DFT results

1. clean monoclinic ZrO2(001) surface, etch step CF4(g) → CF3 (on 1 O and 1 Zr) + F (on 2 Zr) (CF4 breaking its C-F bond), supercell cross-section 1.07 nm²: transition-state theory on RPBE//r2SCAN+rVV10 (remark: not checked against measurements; the surface is metastable, as it has a lower form) base-10 logarithm of the reaction rate in s⁻¹ per unoccupied site, starting from the gaseous reactant at 1 Torr and 25 °C -34.4, base-10 logarithm of the reaction rate in s⁻¹ per unoccupied site, starting from the gaseous reactant at 1 Torr and 250 °C -18.8, base-10 logarithm of the reaction rate in s⁻¹ per unoccupied site, starting from the gaseous reactant at 1 Torr and 600 °C -10.2